First-principles data

Within r²SCAN+SOC, Ni3ZrGe2 [P63/mmc] is found to have a DOS near EF (about ±0.4 eV) of 0.602 states/eV per atom.